Computed values

ScRhNi$_{2}$B (space group #123), neutral B vacancy defect (Vac$_\text{B}$), 30-site supercell, all Δμ = 0 relative to the elemental phases
functional: r2SCAN meta-GGA
formation energy E$_{f}$: -0.7 eV

Mo$_{6}$IrPt (space group #200), neutral Mo vacancy defect (Vac$_\text{Mo}$), 32-site supercell, all Δμ = 0 relative to the elemental phases
functional: r2SCAN meta-GGA
formation energy E$_{f}$: 2.1 eV

Mg$_{2}$Pt$_{5}$Sb (space group #55), neutral Sb vacancy defect (Vac$_\text{Sb}$), 32-site supercell, all Δμ = 0 relative to the elemental phases
functional: DFT (PBEsol)
formation energy E$_{f}$: 1.9 eV

RhNi$_{3}$Se$_{8}$ (space group #164), neutral Se vacancy defect (Vac$_\text{Se}$) (next to 2 Ni and 1 Rh), 36-site supercell, all Δμ = 0 relative to the elemental phases
functional: rVV10
formation energy E$_{f}$: 1.2 eV

GaAlSe$_{3}$, neutral Se vacancy defect (Vac$_\text{Se}$) (next to 2 Al and 1 Ga) in a sheet, 60-site supercell, all Δμ = 0 relative to the elemental phases
functional: DFT (PBEsol)
formation energy E$_{f}$: 2.4 eV

Ir$_{2}$Cu$_{3}$Al$_{5}$ (space group #12), neutral Al-on-Ir antisite defect (Al$_\text{Ir}$), 30-site supercell, all Δμ = 0 relative to the elemental phases
functional: DFT (PBEsol)
formation energy E$_{f}$: 1.5 eV

Ga$_{3}$AlAs$_{3}$Sb (space group #160), neutral Sb-on-As antisite defect (Sb$_\text{As}$) (site 2 of 6), 48-site supercell, all Δμ = 0 relative to the elemental phases
functional: DFT (PBEsol)
formation energy E$_{f}$: 0.5 eV

YAg$_{7}$Al$_{5}$ (space group #5), neutral Ag-on-Al antisite defect (Ag$_\text{Al}$) (site 3 of 3), 26-site supercell, all Δμ = 0 relative to the elemental phases
functional: MACE-MPA-0 (machine-learned potential)
formation energy E$_{f}$: 0.3 eV

FeCoPt$_{2}$ (space group #8), neutral Pt vacancy defect (Vac$_\text{Pt}$) (next to 4 Co, 3 Fe and 5 Pt), 36-site supercell, all Δμ = 0 relative to the elemental phases
functional: MACE-MPA-0 (machine-learned potential)
formation energy E$_{f}$: 1.9 eV

Y$_{2}$In$_{3}$Al$_{3}$N$_{8}$ (space group #81), neutral Y vacancy defect (Vac$_\text{Y}$) (site 2 of 2), 32-site supercell, all Δμ = 0 relative to the elemental phases
functional: DFT (PBEsol)
formation energy E$_{f}$: 8.9 eV

Zr$_{3}$Pt$_{4}$Sb$_{4}$ (space group #121), neutral Sb vacancy defect (Vac$_\text{Sb}$) (8-fold site), 33-site supercell, all Δμ = 0 relative to the elemental phases
functional: HSE06 hybrid DFT
remark: doubtful: it includes the strain energy of another functional's geometry
formation energy E$_{f}$: 5.1 eV

AgCu$_{2}$ (space group #227), neutral Cu vacancy defect (Vac$_\text{Cu}$), 24-atom simulation cell, Ag-rich chemical potentials
functional: DFT (PBEsol)
formation energy E$_{f}$: 1.0 eV

Y7CoI12 (space group R-3), neutral I vacancy (site 1 of 2), 40-atom cell, from the pure elements
functional: r2SCAN meta-GGA
formation energy E$_{f}$: 3.6 eV

Li$_{2}$YScSe$_{4}$ (space group #10), neutral Li vacancy defect (Vac$_\text{Li}$) (site 1 of 2), 32-site supercell, all Δμ = 0 relative to the elemental phases
functional: BLYP
remark: doubtful: it includes the strain energy of another functional's geometry
formation energy E$_{f}$: 2.8 eV

Rh$_{3}$NiAl$_{4}$ (space group #123), neutral Al-on-Ni antisite defect (Al$_\text{Ni}$), 32-site supercell, all Δμ = 0 relative to the elemental phases
functional: DFT (PBEsol)
formation energy E$_{f}$: 1.6 eV

TaNb$_{3}$Co$_{6}$Cu$_{2}$ (space group #8), neutral O interstitial (O$_\text{i}$), 36-site supercell, all Δμ = 0 relative to the elemental phases
functional: HSE06 hybrid DFT
remark: doubtful: it includes the strain energy of another functional's geometry
formation energy E$_{f}$: -3.3 eV

Sc$_{4}$IrCo$_{2}$ (space group #166), neutral Ir-on-Sc antisite defect (Ir$_\text{Sc}$) (11-fold site), 28-site supercell, all Δμ = 0 relative to the elemental phases
functional: DFT (PBEsol)
formation energy E$_{f}$: 0.2 eV

U$_{3}$Si$_{2}$C$_{2}$ (space group #139), neutral B interstitial (B$_\text{i}$), 35-site supercell, all Δμ = 0 relative to the elemental phases
functional: rVV10
remark: doubtful: it includes the strain energy of another functional's geometry
formation energy E$_{f}$: 1.4 eV

FeZrF$_{6}$ (space group #225), neutral Fe vacancy defect (Vac$_\text{Fe}$), 32-site supercell, all Δμ = 0 relative to the elemental phases
functional: r²SCAN-L
remark: doubtful: it includes the strain energy of another functional's geometry
formation energy E$_{f}$: 2.4 eV

Ga$_{6}$N$_{3}$P$_{2}$As (space group #6), neutral Ga vacancy defect (Vac$_\text{Ga}$) (site 4 of 6), 24-site supercell, all Δμ = 0 relative to the elemental phases
functional: r2SCAN meta-GGA
formation energy E$_{f}$: 3.4 eV

In$_{4}$AlPAs$_{4}$ (space group #8), neutral Al-on-In antisite defect (Al$_\text{In}$) (site 4 of 4), 30-site supercell, all Δμ = 0 relative to the elemental phases
functional: r2SCAN meta-GGA
formation energy E$_{f}$: -0.5 eV

CdHg$_{3}$Se$_{2}$Te$_{2}$ (space group #160), neutral Cd vacancy defect (Vac$_\text{Cd}$), 32-site supercell, all Δμ = 0 relative to the elemental phases
functional: r2SCAN meta-GGA
formation energy E$_{f}$: 2.7 eV

Pt$_{3}$Pd$_{4}$Au (space group #12), neutral Pt vacancy defect (Vac$_\text{Pt}$) (next to 8 Pd and 4 Pt), 32-site supercell, all Δμ = 0 relative to the elemental phases
functional: r2SCAN meta-GGA
formation energy E$_{f}$: 1.3 eV

SrCaGa4O8 (space group Imm2), neutral Sr interstitial, 28-atom cell, from the pure elements
functional: SevenNet-l3i5 (machine-learned potential)
formation energy E$_{f}$: -0.4 eV

YRh$_{3}$Cu$_{2}$ (space group #191), neutral Cu-on-Rh antisite defect (Cu$_\text{Rh}$), 36-site supercell, all Δμ = 0 relative to the elemental phases
functional: r2SCAN meta-GGA
formation energy E$_{f}$: -0.1 eV

Ag$_{12}$GaSn$_{3}$ (space group #123), neutral Ag vacancy defect (Vac$_\text{Ag}$) (site 5 of 5), 32-site supercell, all Δμ = 0 relative to the elemental phases
functional: r2SCAN meta-GGA
remark: doubtful
formation energy E$_{f}$: 0.5 eV

TiPtS$_{4}$ (space group #164), neutral Pt vacancy defect (Vac$_\text{Pt}$), 24-site supercell, all Δμ = 0 relative to the elemental phases
functional: rev-vdW-DF2
formation energy E$_{f}$: 3.9 eV

PdAu6 (space group P4/mmm), neutral Pd vacancy, 28-atom cell, Au-rich
functional: PET-MAD-S 1.6 (machine-learned potential)
formation energy E$_{f}$: 1.0 eV

MgLa$_{2}$Sn$_{8}$ (space group #123), neutral Sn vacancy defect (Vac$_\text{Sn}$) (site 2 of 3), 33-site supercell, all Δμ = 0 relative to the elemental phases
functional: BEEF-vdW
remark: doubtful: it includes the strain energy of another functional's geometry
formation energy E$_{f}$: 1.0 eV

PbCdSeTe (space group R3m), neutral Te-on-Pb antisite, 28-atom cell, from the pure elements
functional: HSE06 hybrid DFT
remark: doubtful: it includes the strain energy of another functional's geometry
formation energy E$_{f}$: 3.4 eV

Pb7SnSe8 (space group P-1), neutral Se vacancy (site 3 of 4), 32-atom cell, from the pure elements
functional: DFT (PBEsol)
remark: doubtful
formation energy E$_{f}$: 2.1 eV

HfSnS3Te (space group Cm), neutral Hf vacancy (5-fold site), 24-atom cell, from the pure elements
functional: HSE06+D3(BJ)
remark: doubtful: it includes the strain energy of another functional's geometry
formation energy E$_{f}$: 6.8 eV